First-principles data

Within RPBE, a neutral Ge-on-Pd antisite defect (site 1 of 2) in NiPdGeSi (space group Pm, monoclinic) (32-atom cell) is found to have a density of states within about 0.4 eV of the Fermi energy of 0.330 states/eV per atom.

Within DFT (PBE), TaHfN2 (space group P-6m2, hexagonal) is found to have a density of states within about 0.4 eV of the Fermi energy of 0.321 states/eV per atom.

Within DFT-LDA, TiNb7N8 (space group Pmm2) is found to have a density of states within about 0.4 eV of the Fermi energy of 0.283 states/eV per atom.

Al2In4As3N3 (space group Cm, monoclinic) was studied in SCAN, where its density of states within about 0.4 eV of the Fermi energy equals 0.040 states/eV per atom.

Within DFT (PBEsol), a substitutional Pb impurity at the Ta site in NbTaC (space group P3m1, trigonal) (11.1% Pb) is found to have a density of states within about 0.4 eV of the Fermi energy of 0.377 states/eV per atom.

MoWTaN3 (space group P3m1, trigonal) was studied in DFT (PBEsol), where its density of states within about 0.4 eV of the Fermi energy equals 0.485 states/eV per atom.

Within r2SCAN meta-GGA, Co4WTa (space group P-6m2, hexagonal) is found to have a density of states within about 0.4 eV of the Fermi energy of 1.357 states/eV per atom.

A neutral Si-on-Pd antisite in Pd2Si (space group I4/mmm) (under +1.5% of biaxial strain in the (001) plane, 24-atom cell) was studied in rev-vdW-DF2, where its density of states within about 0.4 eV of the Fermi energy equals 0.452 states/eV per atom.

Within DFT (PBE), a substitutional S impurity at the N site (site 3 of 8) in NbTi4Zr3N8 (space group Pm, monoclinic) (12.5% S) is found to have a density of states within about 0.4 eV of the Fermi energy of 0.375 states/eV per atom.

AlB2-type ZrB2 (space group P6/mmm) was studied in MS2, where its density of states within about 0.4 eV of the Fermi energy equals 0.095 states/eV per atom.

A 2D sheet of NbSSe was studied in r2SCAN meta-GGA (remark: doubtful), where its density of states within about 0.4 eV of the Fermi energy equals 0.673 states/eV per atom.

A substitutional In impurity at the Ge site (site 1 of 2) in cadmium germanium arsenide (space group Amm2, orthorhombic) (12.5% In) was studied in revPBE+D3(BJ) (remark: doubtful: the average over energy may be far from the value at the Fermi level itself, and can even change the other way), where its density of states within about 0.4 eV of the Fermi energy equals 0.265 states/eV per atom.

Within r²SCAN+SOC, Sb substituting for Sn in SnSi3C2Ge2 (space group P3m1) (1 in 4) is found to have a density of states within about 0.4 eV of the Fermi energy of 0.141 states/eV per atom.

A substitutional Sb impurity at the Ge site (site 2 of 6) in ordered Sn0.25Si0.25Ge0.5 (space group Pm, monoclinic) (1 in 12) was studied in DFT (PBE) (remark: doubtful), where its density of states within about 0.4 eV of the Fermi energy equals 0.156 states/eV per atom.

A substitutional Sc impurity at the vanadium site (next to 3 Se and 3 Te) in ordered VSSe0.5Te0.5 (space group P3m1, trigonal) (25% Sc) was studied in PBE+D3(BJ), where its density of states within about 0.4 eV of the Fermi energy equals 0.545 states/eV per atom, its spin polarization P close to the Fermi level equals -23.34 %, its cell spin magnetic moment equals 2.388 μ_B and its largest local magnetic moment (spin contribution) equals 0.888 μ_B.

Within DFT (PBE), a sheet of WVSe2S2 (remark: doubtful) is found to have a density of states within about 0.4 eV of the Fermi energy of 0.501 states/eV per atom.

Within r2SCAN meta-GGA, a substitutional Cu impurity at the Mg site in B2 ScMg (space group Pm-3m, cubic) (1 in 16) is found to have a density of states within about 0.4 eV of the Fermi energy of 0.978 states/eV per atom.

Within DFT-LDA, K (space group Fm-3m) is found to have a density of states within about 0.4 eV of the Fermi energy of 0.795 states/eV per atom.

ZrTiSi2 (space group Pmc21) was studied in DFT (PBEsol), where its density of states within about 0.4 eV of the Fermi energy equals 0.371 states/eV per atom.

A substitutional O impurity at the C site in W3Nb2C2N3 (space group P-6m2, hexagonal) (1 in 8) was studied in DFT (PBE), where its density of states within about 0.4 eV of the Fermi energy equals 0.327 states/eV per atom.

Within r2SCAN meta-GGA, a neutral Ag-site vacancy (next to 12 Ag) in InAg3 (space group P-3m1, trigonal) (36-atom cell) is found to have a density of states within about 0.4 eV of the Fermi energy of 0.277 states/eV per atom.

IrAl (space group R-3m, rhombohedral) was studied in LAK, where its density of states within about 0.4 eV of the Fermi energy equals 0.477 states/eV per atom.

A substitutional Zr impurity at the vanadium site in ordered HfVGe0.5Si0.5 (space group P4mm, tetragonal) (1 in 8) was studied in r2SCAN meta-GGA, where its density of states within about 0.4 eV of the Fermi energy equals 0.453 states/eV per atom.

Within r²SCAN+rVV10, B11 AgZr is found to have a density of states within about 0.4 eV of the Fermi energy of 0.522 states/eV per atom.